Task: estimate the DFT-PBE result for monoclinic Fe4CoNi in #6 (+4.5% shear strain between [100] and [010]).
Answer: net spin moment 2.06 μB/atom

Task: estimate the DFT (LDA) result for Pt3IrGe2Si2 in Pm (+3% biaxial strain in the (010) plane, other dimensions held).
Answer: mean density of states in a window of roughly ±0.2 eV centred on EF 0.272 states/eV per atom

Task: estimate the DFT-HSE06 result for trigonal CsAg3O2 in #164.
Answer: calculated energy band gap 2.54 eV

Task: estimate the DFT-PBEsol result for trigonal Ge6O in #162 (remark: doubtful: the k-mesh, or the interpolation on it, may be too coarse).
Answer: mean density of states in a window of roughly ±0.2 eV centred on EF 0.494 states/eV per atom

Task: estimate the DFT-PBEsol result for rhombohedral TiWN2 in #166 (at 1.5 GPa).
Answer: cell volume per atom 9.6 Å³/atom

Q: What does MACE-MPA-0 (machine-learned potential) give for rhombohedral Si5C3Ge2 in #160?
A: The cell volume per atom is 14.8 Å³/atom.

In experiments on Sn3N4 (γ, spinel, Fd-3m), the density is 7.42 g/cm³.
Task: estimate the DFT-PBEsol result for trigonal tin nitride (Sn3N4) in #159.
Answer: density ρ 5.786 g/cm^3, average nearest-neighbour interatomic distance 2.030 Å, a-axis lattice constant 9.105 Å, c lattice constant 6.590 Å and mean Sn-site bond distance (CN = 4) 2.041 Å

Q: What does optB86b-vdW give for HfTiRuN3 in P3m1 (remark: doubtful: it includes the strain energy of another functional's geometry)?
A: The formation enthalpy is -1.17 eV atom⁻¹.